{"formula": "CdZnNF", "sg": "P3m1", "case": "(11-20) surface, 6.8 Å film", "xc": "GGA-PBEsol", "average nearest-neighbor distance [Å]": 2.028, "film thickness measured between the outermost atomic centers [Å]": 5.449, "shortest interatomic distance [Å]": 1.878}
{"formula": "Sr2HfO4", "sg": "Pbam", "case": "(010) surface, 15.5 Å film", "xc": "GGA-PBE", "average nearest-neighbor distance [Å]": 2.200, "film thickness measured between the outermost atomic centers [Å]": 13.97, "shortest interatomic distance [Å]": 2.050}
{"formula": "rocksalt PbSe", "sg": "Fm-3m, #225", "case": "(001) face, 18.5 Å thin film", "xc": "r²SCAN", "average nearest-neighbor distance [Å]": 2.897, "film thickness measured between the outermost atomic centers [Å]": 15.32, "shortest interatomic distance [Å]": 2.861}
{"formula": "rhombohedral Sr2N (strontium nitride)", "sg": "R-3m, #166", "case": "(11-20) face, 5.7 Å thin film", "xc": "GGA-PBEsol", "average nearest-neighbor distance [Å]": 2.366, "film thickness measured between the outermost atomic centers [Å]": 3.799, "shortest interatomic distance [Å]": 2.308}
{"formula": "tetragonal Au-Pt compound AuPt", "sg": "P4/mmm, #123", "case": "(110) face, 7.9 Å thin film", "xc": "GGA-PBEsol", "average nearest-neighbor distance [Å]": 2.771, "film thickness measured between the outermost atomic centers [Å]": 6.104, "shortest interatomic distance [Å]": 2.733}
{"formula": "cubic ZrN", "case": "(110) face, 11.2 Å thin film", "xc": "GGA-PBEsol", "average nearest-neighbor distance [Å]": 2.208, "film thickness measured between the outermost atomic centers [Å]": 9.488, "shortest interatomic distance [Å]": 2.153}
{"formula": "orthorhombic Al5 N1 P4", "sg": "Imm2, #44", "case": "(100) face, 5.6 Å thin film", "xc": "GGA-PBE", "average nearest-neighbor distance [Å]": 2.162, "film thickness measured between the outermost atomic centers [Å]": 4.374, "shortest interatomic distance [Å]": 1.823}
{"formula": "tetragonal Ge1 Ir1 Ru1 Si1", "sg": "P4mm, #99", "case": "(110) face, 6.2 Å thin film", "xc": "GGA-PBEsol", "average nearest-neighbor distance [Å]": 2.469, "film thickness measured between the outermost atomic centers [Å]": 4.456, "shortest interatomic distance [Å]": 2.374}
{"formula": "tetragonal Ni2B (nickel boride)", "sg": "I4/mcm, #140", "case": "(101) face, 4.8 Å thin film", "xc": "GGA-PBEsol", "average nearest-neighbor distance [Å]": 2.031, "film thickness measured between the outermost atomic centers [Å]": 3.494, "shortest interatomic distance [Å]": 2.026}
{"formula": "orthorhombic Sc2In2AlN5 (scandium indium aluminum nitride)", "sg": "Imm2, #44", "case": "(010) face, 9.1 Å thin film", "xc": "GGA-PBEsol", "average nearest-neighbor distance [Å]": 2.172, "film thickness measured between the outermost atomic centers [Å]": 6.946, "shortest interatomic distance [Å]": 2.059}
{"formula": "orthorhombic PbCl2", "case": "(100) face, 15.1 Å thin film", "xc": "GGA-PBEsol", "average nearest-neighbor distance [Å]": 2.794, "film thickness measured between the outermost atomic centers [Å]": 14.18, "shortest interatomic distance [Å]": 2.582}
{"formula": "tetragonal HfSnO4 (hafnium tin oxide)", "sg": "P-421m, #113", "case": "(100) face, 9.7 Å thin film", "xc": "GGA-PBE", "average nearest-neighbor distance [Å]": 2.029, "film thickness measured between the outermost atomic centers [Å]": 9.357, "shortest interatomic distance [Å]": 1.986}
{"formula": "monoclinic Cs2 Rb2 S3 Se3", "sg": "Cm, #8", "case": "(010) face, 11.9 Å thin film", "xc": "GGA-PBE", "average nearest-neighbor distance [Å]": 2.715, "film thickness measured between the outermost atomic centers [Å]": 11.70, "shortest interatomic distance [Å]": 2.081}
{"formula": "trigonal CrI3 (chromium iodide)", "sg": "P3112, #151", "case": "atomically thin sheet, number of layers: 1", "xc": "PBE+D3(BJ)", "average nearest-neighbor distance [Å]": 2.715, "vertical distance between the top and bottom atoms [Å]": 3.127, "unit-cell parameter a [Å]": 6.835}
{"formula": "Ga3AlAs4", "sg": "P3m1", "case": "(11-20) surface, 10.0 Å film", "xc": "GGA-PBEsol", "average nearest-neighbor distance [Å]": 2.442, "film thickness measured between the outermost atomic centers [Å]": 8.441, "shortest interatomic distance [Å]": 2.407}
{"formula": "orthorhombic In2AuSb3 (indium gold antimonide)", "sg": "Imm2, #44", "case": "(010) face, 14.0 Å thin film", "xc": "GGA-PBEsol", "average nearest-neighbor distance [Å]": 2.717, "film thickness measured between the outermost atomic centers [Å]": 12.17, "shortest interatomic distance [Å]": 2.629}
{"formula": "Al5P2As3", "sg": "R3m", "case": "(11-20) surface, 8.0 Å film", "xc": "GGA-PBE", "average nearest-neighbor distance [Å]": 2.401, "film thickness measured between the outermost atomic centers [Å]": 6.620, "shortest interatomic distance [Å]": 2.334}
{"formula": "orthorhombic CeFeNiSi (cerium iron nickel silicide)", "sg": "Cmcm, #63", "case": "(001) face, 8.0 Å thin film", "xc": "GGA-PBE", "remark": "doubtful", "average nearest-neighbor distance [Å]": 2.402, "film thickness measured between the outermost atomic centers [Å]": 6.275, "shortest interatomic distance [Å]": 2.259}
{"formula": "monoclinic Ge1 Ni2 Si1", "sg": "P21/m, #11", "case": "(010) face, 8.4 Å thin film", "xc": "GGA-PBEsol", "average nearest-neighbor distance [Å]": 2.263, "film thickness measured between the outermost atomic centers [Å]": 6.909, "shortest interatomic distance [Å]": 2.224}
{"formula": "B1 MgO", "case": "(001) face, 10.6 Å thin film", "xc": "GGA-PBE", "average nearest-neighbor distance [Å]": 2.116, "film thickness measured between the outermost atomic centers [Å]": 8.553, "shortest interatomic distance [Å]": 2.105}
{"formula": "rhombohedral In2S3 (indium sulfide)", "sg": "R-3m, #166", "case": "atomically thin sheet, N = 3 layers", "xc": "r²SCAN+D3(BJ)", "average nearest-neighbor distance [Å]": 2.572, "vertical distance between the top and bottom atoms [Å]": 23.96, "average interlayer distance d [Å]": 8.975}
{"formula": "orthorhombic NbWO4 (niobium tungsten oxide)", "sg": "Cmmm, #65", "case": "(100) face, 3.5 Å thin film", "xc": "GGA-PBE", "average nearest-neighbor distance [Å]": 1.959, "film thickness measured between the outermost atomic centers [Å]": 2.648, "shortest interatomic distance [Å]": 1.926}
{"formula": "InAl2P3", "sg": "I-4m2", "case": "(100) surface, 7.9 Å film", "xc": "GGA-PBEsol", "average nearest-neighbor distance [Å]": 2.377, "film thickness measured between the outermost atomic centers [Å]": 6.462, "shortest interatomic distance [Å]": 2.333}
{"formula": "NaCl-type BaSe", "case": "(110) face, 11.6 Å thin film", "xc": "r²SCAN", "average nearest-neighbor distance [Å]": 3.226, "film thickness measured between the outermost atomic centers [Å]": 9.232, "shortest interatomic distance [Å]": 3.186}
{"formula": "Li2SbNbO6", "sg": "R-3", "case": "(11-20) surface, 10.4 Å film", "xc": "GGA-PBE", "average nearest-neighbor distance [Å]": 1.937, "film thickness measured between the outermost atomic centers [Å]": 9.925, "shortest interatomic distance [Å]": 1.773}
{"formula": "rhombohedral N2 Si1 Zn1", "sg": "R3m, #160", "case": "(11-20) face, 6.2 Å thin film", "xc": "GGA-PBE", "average nearest-neighbor distance [Å]": 1.759, "film thickness measured between the outermost atomic centers [Å]": 5.324, "shortest interatomic distance [Å]": 1.647}
{"formula": "wurtzite GaSb", "sg": "P63mc, #186", "case": "(10-10) face, 7.5 Å thin film", "xc": "GGA-PBEsol", "average nearest-neighbor distance [Å]": 2.613, "film thickness measured between the outermost atomic centers [Å]": 5.584, "shortest interatomic distance [Å]": 2.580}
{"formula": "tetragonal Li2FeNiO4 (lithium iron nickel oxide)", "sg": "I-4m2, #119", "case": "(100) face, 3.9 Å thin film", "xc": "LDA", "average nearest-neighbor distance [Å]": 1.859, "film thickness measured between the outermost atomic centers [Å]": 2.348, "shortest interatomic distance [Å]": 1.760}
{"formula": "Zr2TiN3", "sg": "P-3m1", "case": "(10-10) surface, 5.5 Å film", "xc": "GGA-PBEsol", "average nearest-neighbor distance [Å]": 2.029, "film thickness measured between the outermost atomic centers [Å]": 4.194, "shortest interatomic distance [Å]": 1.915}
{"formula": "face-centered cubic Ru", "case": "(001) face, 9.4 Å thin film", "xc": "GGA-PBEsol", "average nearest-neighbor distance [Å]": 2.607, "film thickness measured between the outermost atomic centers [Å]": 7.372, "shortest interatomic distance [Å]": 2.592}
{"formula": "monoclinic HfZrO4 (hafnium zirconium oxide)", "sg": "P21/m, #11", "case": "(010) face, 3.6 Å thin film", "xc": "GGA-PBEsol", "average nearest-neighbor distance [Å]": 1.981, "film thickness measured between the outermost atomic centers [Å]": 1.921, "shortest interatomic distance [Å]": 1.973}
{"formula": "rock-salt SnTe", "sg": "Fm-3m", "case": "(001) surface, 16.0 Å film", "xc": "GGA-PBE", "average nearest-neighbor distance [Å]": 3.067, "film thickness measured between the outermost atomic centers [Å]": 12.77, "shortest interatomic distance [Å]": 3.005}